Calculated properties

## Ge1 Ir1 Ta1 (space group #111)
PET-OMat-S (machine-learned potential) results
G_VRH: 59.50 GPa
Young's modulus (Voigt–Reuss–Hill average): 160.2 GPa
C11: 245.0 GPa
C12: 145.8 GPa
C13: 132.5 GPa
C33: 252.7 GPa

## Fe1 Ge1 Re1 (space group #194), in the MnFeGe lattice
DFT-r2SCAN results
electronic density of states near the Fermi level (within about 0.2 eV): 0.798 states/eV per atom
electron spin polarization in an energy window around E_F: -45.43 %
maximum spin magnetic moment on a single atom: 2.329 μB

## In3 Pd4 Sn3 (space group #13)
DFT-PBEsol results
average volume per atom: 20.2 Å³ per atom

## Fe4 Ni2 Pd1 Pt1 (space group #65), external pressure of 10 GPa
DFT-PBEsol results
total magnetic moment per atom: 1.58 μ_B/atom